DFT results

| Formula | Space group | Case | Functional | Result |
|---|---|---|---|---|
| SnZnSeTe | Pm | -1% biaxial strain in the (001) plane | r2SCAN | lattice parameter along the a axis 4.482 Å; lattice constant b 4.188 Å; c-axis lattice parameter 6.493 Å; density 5.414 g cm⁻³; mean nearest-neighbor separation 2.537 Å; shortest Zn nearest-neighbour distance 2.388 Å |
| InGaPAs | R3m | - | LDA | lattice parameter along the a axis 4.035 Å; c-axis lattice parameter 19.96 Å; density 5.140 g cm⁻³; mean nearest-neighbor separation 2.448 Å; shortest In nearest-neighbour distance 2.524 Å; maximum first-shell bond length around indium 2.543 Å |